* rock-salt barium telluride: diffusion Monte Carlo on cohesion (with LDA's fixed nodes, against r2SCAN+rVV10) change in cohesive energy on going from DFT to diffusion QMC -0.18 eV per atom
* Ca2P2S6 (P21/c): diffusion Monte Carlo on cohesion (with LDA's fixed nodes, against r2SCAN) change in cohesive energy on going from DFT to diffusion QMC -0.07 eV per atom
* Sr2Sc2B4O11 (P-1): diffusion Monte Carlo on cohesion (with LDA's fixed nodes, against r2SCAN) change in cohesive energy on going from DFT to diffusion QMC 0.01 eV per atom